Computed values

Compound; Space group; Case; expt.; Functional; Lattice thermal conductivity κL in the c direction at 300 K from the phonon BTE with the r2SCAN functional [W/(m K)]
ZrSn3O8; P2/m; temperature: 300; -; r2SCAN; 26.84
K2HgTiO4; Pnma; temperature: 300; -; r2SCAN+rVV10; 0.75
WMoSe2S2; Pmc21; temperature: 300; -; r2SCAN+rVV10; 3.32
SrRu2H6; Pnma; temperature: 300; -; r2SCAN; 4.58
PaCoPb; F-43m; temperature: 300; -; r2SCAN; 9.34
Th3P4-type Th3Sb4; -; temperature: 300; thermal conductivity = 7.48 W/(m K); r2SCAN; 2.78
Al4Ge3O12; C2/m; temperature: 300; -; r2SCAN; 17.51
Hf2(BO4)(PO4); I-4m2; temperature: 300; -; r2SCAN; 20.79
MgGa2GeN4; I-42m; temperature: 300; -; r2SCAN; 91.74
SrOs3PtSb12; R-3; temperature: 300; -; r2SCAN; 5.71
SnAs3; Pnnm; temperature: 300; -; r2SCAN; 17.46
ZnBeP2ON4; Cmc21; temperature: 300, grain: 20; -; r2SCAN; 26.81
Se8S; C2; temperature: 300; -; r2SCAN+rVV10; 3.20
Rb2CuAl3Te6; C2/c; temperature: 300; -; r2SCAN; 0.30
KScS2; R-3m; temperature: 300, grain: 20; -; r2SCAN+rVV10; 4.82
Al2PON3; P21/m; temperature: 300, grain: 20; -; r2SCAN; 48.50